Simulation summary

When wurtzite AlSb is calculated with DFT (LDA), the Debye temperature ΘD from the average sound velocity is 291.9 K. In experiments on AlSb (F-43m), the Debye temperature is 292 K (referred to 0 K).

When WZ AlAs is calculated with DFT-r2SCAN, the Debye temperature ΘD from the average sound velocity is 400.9 K. In experiments on AlAs (sphalerite, F-43m), the Debye temperature is 417 K.

We ran DFT-r2SCAN on ordered Ga0.5Al0.5Sb (P3m1, trigonal) and found that its Debye temperature ΘD from the average sound velocity is 280.5 K.

We ran PW91 on ordered Ga0.5Al0.5N (P3m1, trigonal) and found that its Debye temperature ΘD from the average sound velocity is 717.9 K.

We ran GFN1-xTB (tight binding) on hexagonal diamond Si (P63/mmc, hexagonal) and found that its Debye temperature ΘD from the average sound velocity is 544.1 K. Experiment gives Si (phase not stated) a Debye temperature of 645 K (listed as high-temperature value).

When Al4NPAs2 (Cm, monoclinic) is calculated with MACE-MPA-0 (machine-learned potential), the Debye temperature ΘD from the average sound velocity is 383.4 K.

When ordered Ga0.75Al0.25P0.75Sb0.25 (Pmm2, orthorhombic) is calculated with PET-MAD-S 1.6 (machine-learned potential), the Debye temperature ΘD from the average sound velocity is 375.4 K.

When K3ClI2 (P-3m1, trigonal) is calculated with DFT-PBEsol, the Debye temperature ΘD from the average sound velocity is 153.2 K.

When ScGa2AlSe6 (R3, rhombohedral) is calculated with DFT-PBEsol, the Debye temperature ΘD from the average sound velocity is 237.2 K.

We ran DFT-PBEsol on γ-Ni and found that its Debye temperature ΘD from the average sound velocity is 523.5 K. Measurements on it find a Debye temperature of 450 K (low-temperature value).

We ran DFT-PBEsol on YGaN2 (R-3m, rhombohedral) and found that its Debye temperature ΘD from the average sound velocity is 392.4 K.

We ran DFT-PBEsol on NaZn2 (P6/mmm, hexagonal) and found that its Debye temperature ΘD from the average sound velocity is 273.8 K.

When wurtzite GaP (P63mc) is calculated with DFT-PBE, the Debye temperature ΘD from the average sound velocity is 425.3 K. Measurements on GaP (zincblende, F-43m) find a Debye temperature of 460 K (0 K).

We ran Tersoff (force field) on GeSi11 (Pmm2, orthorhombic) and found that its Debye temperature ΘD from the average sound velocity is 545.4 K.

When ordered Ga0.75Al0.25As0.75Sb0.25 (Amm2, orthorhombic) is calculated with GFN1-xTB (tight binding), the Debye temperature ΘD from the average sound velocity is 260.9 K.

When PbCaH4 (Pmn21, orthorhombic) is calculated with DFT-PBEsol, the Debye temperature ΘD from the average sound velocity is 255.4 K.